* BaPdSn₃ (I4mm), r2SCAN structure: PBEsol + Boltzmann transport with a constant mean free path (remark: the same calculation in r2SCAN missed its lab check) Hall carrier concentration n_H at 295 K (from the magnitude of the mean R_H) 4.78 ×10²² cm⁻³, μ_H/λ at 295 K (mean free path λ in nm) 0.675 cm² V⁻¹ s⁻¹
* gas-phase dissociative ionization e⁻ + guan → (CH3)2CHNC(N(CH3)2)NC(CH3)2⁺ + H + 2 e⁻, parent molecule: the neutral radical of the N,N'-diisopropyl-2-dimethylamidoguanidinato ligand: r2SCAN-D4//ωB97X-D3(BJ) (remark: not checked against measurements) thermochemical threshold at 0 K 8.13 eV
* bare Cu2O(111), ordered monolayer of the sulfonic acid C12H26O3S (R-SO3H → RSO3* + H*, R = dodecyl, H* on a surface anion): optB88-vdW on rev-vdW-DF2 geometries (remark: not checked against measurements; a non-stoichiometric surface may be more stable; a small difference, which magnifies errors; at one density or more, not every molecule is bonded to the surface; at one density or more, protons moved, so the layer isn't quite the equation's product; at one density or more, includes a rearrangement of the surface) differential reaction energy per molecule from 3.23 to 4.84 molecules/nm² (negative = favorable) -2.2 eV
* CHCHCH(a) → C₂H₂(a) + CH(a), CoAl(110), Al/Co termination: rev-vdW-DF2 TS bond distance of the cleaving C–C bond 1.86 Å, magnitude of the imaginary vibrational wavenumber at the saddle point, slab kept rigid 415 1/cm, net Bader charge of the adsorbate at the transition state -1.85 e, ZPE correction to E_a,fwd -0.03 eV
* ZrO₂ (monoclinic, P21/c), clamped to the polar phase's (111) plane at -3% biaxial strain, in its own lowest orientation: DFT (LDA) (remark: not checked against measurements) shortest edge length of the pseudo-cubic unit cell 5.056 Å, intermediate pseudo-cubic cell parameter 5.079 Å, longest pseudocubic lattice parameter 5.193 Å
* surface reaction CH₂CHC(O)CCHC_ads → CHCHC(O)CCHC_ads + H_ads on single-crystal Mo(110): rev-vdW-DF2 (remark: not checked against measurements) reaction energy with each species adsorbed separately -0.54 eV
* orthorhombic Pca2_1 Hf₀.₅Zr₀.₅O₂ with Y and Gd on 3.12% and 3.12% of the cation sites and compensating V_O on 1.56% of the O sites, stress-free, one quasi-random Hf15Zr15YGdO63 cell: r2SCAN+rVV10 (remark: not checked against measurements) mean electronic dielectric constant 4.83
* reaction RuCp2* → Ru(cyclo[CCHCHCHCH])(Cp)* + H* on Ru(10-11): harmonic transition-state theory on rev-vdW-DF2 (remark: this method missed its lab check on barriers) lg(k_fwd/s⁻¹) at 200 °C 10.4, lg(k_fwd/s⁻¹) at 300 °C 10.9, lg(k_fwd/s⁻¹) at 400 °C 11.2, log10(k_rev/s⁻¹) at 300 °C, per site at unit coverages -16.1, log10 of the reaction probability per incident gas molecule at 300 °C 0.0